{"formula": "orthorhombic Zr3Sb", "sg": "Pmmn", "xc": "HSEsol", "computed energy gap [eV]": 0.00}